Calculations on F-43m CdS(110)/F-43m InSb(110) with r2SCAN+rVV10 with HSE06 band edges yield a hole barrier from CdS into InSb of -1.59 eV and an electron barrier from InSb into CdS of 0.304 eV.